Simulation summary

C on Al's site next to Ga on Al's site in α-Al2O3 (R-3c) (charge +3, C1 symmetry) was studied in r2SCAN meta-GGA, where its average C–O bond length over 3 bonds to the defect C equals 1.297 angstrom and its net spin magnetic moment equals 2 μB.
Within HSE06 at r2SCAN's lattice, a defect pair of a substitutional carbon impurity at the oxygen site and a substitutional magnesium impurity at the hafnium site in ferroelectric orthorhombic hafnium oxide (charge state +4, 4-fold coordinated O site, C1 symmetry) is found to have an average C–O bond length over 3 bonds to the defect C of 1.282 angstrom and an average Mg–O bond length over 3 bonds to the defect Mg of 1.913 angstrom.